the Σ13 (431)[-111] symmetric tilt grain boundary in fcc Cu
functional: DFT-r2SCAN
shortest Cu-Cu contact: 2.29 Å

amorphous oxide of Ga and Zn in the atomic ratio 5:1, O atom (bonded to 4 Ga at 1.84 to 2.30 Å), defect-free, quenched sample 2
functional: DFT-r2SCAN
remark: such values missed their lab check; a learned potential made the glass
NQCC C_Q for ¹⁷O: 2.72 MHz
η_Q: 0.32

underdense amorphous InGaZnO4 of density 4.75 g/cm³, Ga atom (bonded to 4 O; 3.05 Å from the defect) at an O vacancy holding one H (charge +1; as H on metal; the missing O was bonded to 2 Ga and 1 Zn; nearest metals Zn at 2.0 Å, Ga at 2.5 Å, Ga at 3.3 Å, In at 3.6 Å and In at 3.7 Å)
functional: DFT-r2SCAN
remark: such values missed their lab check; a learned potential made the glass; includes a lasting rearrangement of the glass
quadrupole interaction constant C_Q of the ⁷¹Ga nucleus: -9.7 MHz
η_Q: 0.69

Sc9Ni5Ge8 (Immm, #71), axes a < b < c
functional: DFT-r2SCAN
cell length a: 3.923 Å
length of lattice vector b: 8.990 Å
unit cell dimension c: 21.046 Å

the reaction CH3CH2C(O)CCCHCHC* → CH3CH2C(C)O* + CCHCHC* on Mo(321)
functional: rev-vdW-DF2
d_TS(C–C) of the breaking bond: 1.92 Å
ν‡ (magnitude of the imaginary frequency, fixed slab): 418 cm⁻¹
q_ads(TS), net Bader charge: -3.15 e
ZPE(TS) − ZPE(reactant state): -0.05 eV

a-InGaZnO (In:Ga:Zn = 2:1:1), O atom (bonded to 2 In, 1 Ga and 1 Zn; 2.91 Å from the defect) at interstitial H (charge -1; as H on metal; nearest metals Zn at 1.7 Å, Zn at 1.8 Å, In at 2.1 Å, In at 3.1 Å and In at 3.3 Å)
functional: HSE06 on r²SCAN geometries
remark: such values missed their lab check; a learned potential made the glass; usually not the lowest form at this charge
NQCC C_Q for ¹⁷O: 2.45 MHz

Ge0.875Sn0.125 (001) 2x1, clean, fully strained to Ge, in-plane strain −1.9%, reaction PH3(g) → PH2* + H* (dissociative adsorption) at the two atoms of one dimer (bare Ge and bare Ge), 2.56 nm² cell
functional: r²SCAN+rVV10
remark: this method missed its lab check on barriers; one random arrangement of the alloy
surface reaction barrier from the adsorbed reactant, E_act: 0.87 eV
apparent activation energy (TS relative to the separated reactants): -0.15 eV
backward reaction barrier: 1.38 eV

gas-phase oxygen transfer Ir(acac)(CO) + N2O → IrO(acac)(CO) + N2, acac: acetylacetonate
functional: ωB97X-D3(BJ)
entropy of activation at 298 K with respect to the free reactants (singlet channel, 1 bar standard state): -159.0 J/(mol K)
ZPE contribution to ΔH‡ relative to the separated reactants on the singlet surface: -2.4 kJ mol⁻¹

InF3(01-12), reaction In* + 3 F* + 3 Zn(C2H5)2(g) → In vacancy + In(C2H5)3(g) + 3 ZnF(C2H5)(g) at a top In atom (originally bonded to 6 F), 1.17 nm² cell
functional: RPBE//r²SCAN+rVV10
remark: r2SCAN+rVV10 missed its lab check on which materials etch
energy change of the overall reaction per etched atom: 2.44 eV

disordered hcp Ru0.667Mo0.333 solid solution sheared by half of 1/3[1-100] across (0001), without segregation
functional: DFT-r2SCAN
remark: not checked against measurements
generalized stacking fault energy per unit area: 584 mJ/m²

the gas-phase dissociative ionization e⁻ + InCl(NH2) → In(NH2)⁺ + Cl + 2 e⁻
functional: ωB97M-V//ωB97X-D3(BJ)
remark: not checked against measurements
thermochemical threshold E_th(0 K): 10.18 eV

+2 charged peroxide defect (self-trapped holes) in amorphous indium gallium zinc oxide (In:Ga:Zn = 2:3:1), on atoms within a few Å of an O site at the top of the valence band, originally bonded to Ga at 1.89 Å, Zn at 2.12 Å, In at 2.24 Å, In at 2.33 Å
functional: HISS
remark: a learned potential made the glass; not checked against measurements, and a related check on crystals missed; one site in one model
(2+/0) defect level below the bottom of the conduction band: 2.54 eV
(2+/0) defect level above the top of the valence band: 1.12 eV

V (Im-3m, #229), bound vacancy–oxygen pair, vacancies in equilibrium, under 1 bar of O2, if no compound forms
functional: r²SCAN+rVV10 on rescaled r²SCAN geometries
remark: not checked against measurements; run without spin, though r2SCAN would give the crystal moments; beyond the dilute limit, so only a formal value
log10 of the oxygen solubility (atoms per host atom) at 100 °C: 30.9
log10 of the oxygen solubility (atoms per host atom) at 400 °C: 15.4
log10 of the oxygen solubility (atoms per host atom) at 800 °C: 8.2

atomic O adsorbed on fluorinated α-Al2O3(0001), with 5.1 terminal F and 5.1 bridging F per nm², coverage 0.73 per nm²
functional: RPBE-D3//r²SCAN+rVV10
remark: not checked against measurements; a bond of the surface opens
adsorption energy, defined as E(adsorbate/surface) − E(surface) − E(free adsorbate): -1.35 eV
adsorption energy using one-half the total energy of free O2 as the zero: 1.54 eV

baddeleyite-type HfO2, interstitial K atom
functional: DD-RSH-CAM
remark: this charge state isn't settled
distance between K and its nearest neighbor O in the -1 charge state: 2.22 Å

Ca-doped polar orthorhombic ZrO2 (Pca2₁) with Ca on 6.25% of cation sites and charge-compensating vacancies on 3.12% of O sites, stress-free, one quasi-random Zr30Ca2O62 cell
functional: DFT-HSE06
remark: not checked against measurements; the polar phase is strongly distorted
cell length a: 5.222 Å
unit-cell dimension along the b axis: 5.085 Å
c-axis length: 5.129 Å